Computed values

electron-impact dissociative attachment of IrOCl3 gas forming IrOCl2 and Cl⁻ by ωB97M-V//ωB97X-D3(BJ) (remark: not checked against measurements) → 0 K thermochemical limit for the reaction -1.58 eV
electron-impact dissociative attachment of PO2Br gas forming POBr and O⁻ by PBE0-D3(BJ)//ωB97X-D3(BJ) (remark: not checked against measurements) → 0 K thermochemical limit for the reaction 3.48 eV
gas-phase dissociative ionization e⁻ + ZrCp(NH2)3 → Zr(NH2)3⁺ + Cp + 2 e⁻ by ωB97M-V//ωB97X-D3(BJ) (remark: not checked against measurements) → 0 K thermochemical limit for the reaction 9.86 eV
gas-phase ion-pair formation e⁻ + SiH2Et2 → SiH2Et⁻ + C2H5⁺ + e⁻ by CCSD(T)//ωB97X-D3(BJ) (remark: not checked against measurements) → 0 K thermochemical limit for the reaction 10.51 eV
the gas-phase dissociative ionization e⁻ + MeNHNH2 → N2H3 + CH3⁺ + 2 e⁻, parent molecule: methylhydrazine by ωB97M-V//ωB97X-D3(BJ) → 0 K thermochemical limit for the reaction 12.49 eV
the gas-phase ion-pair formation e⁻ + SiO → Si⁺ + O⁻ + e⁻ by B2GP-PLYP-D3(BJ)//ωB97X-D3(BJ) (remark: not checked against measurements) → 0 K thermochemical limit for the reaction 14.73 eV
AsHF + F⁺ + 2e⁻ channel in the electron ionization of gas-phase AsHF2 by PBE0-D3(BJ)//ωB97X-D3(BJ) (remark: not checked against measurements) → 0 K thermochemical limit for the reaction 21.92 eV
gas-phase ion-pair formation e⁻ + SiCl3(StBu) → SiCl2(StBu)⁺ + Cl⁻ + e⁻ by PBE0-D3(BJ)//ωB97X-D3(BJ) (remark: not checked against measurements) → 0 K thermochemical limit for the reaction 7.86 eV